First-principles data

rev-vdW-DF2 predicts that Ge1 O4 Zn3 (R3m, No. 160) (biaxially strained by +1.5% in the (0001) plane, cell otherwise fixed) has a strain energy of 4.587 meV atom⁻¹ and an average in-plane stress (σxx + σyy)/2 (tensile > 0) of 4.101 GPa.
PET-OMat-S (machine-learned potential) gives TaNbRu2 (P4/mmm) (+0.8% biaxial strain in the (001) plane) a strain energy of 1.911 meV atom⁻¹ and an average in-plane stress (σxx + σyy)/2 (tensile > 0) of 2.347 GPa.
SevenNet-l3i5 (machine-learned potential) predicts that ordered InP₀.₅Sb₀.₅ (P3m1, No. 156) (+1.5% [0001] uniaxial strain, lateral dimensions fixed) has a strain energy of 1.798 meV atom⁻¹ and a longitudinal stress in uniaxial tension (+) or compression (−) of 1.204 GPa.
GFN1-xTB (tight binding) predicts that Sn2GeSi (Pmm2) (-2.25% uniaxial strain along [100], other dimensions held) has a strain energy of 4.532 meV atom⁻¹ and a longitudinal stress in uniaxial tension (+) or compression (−) of -2.200 GPa.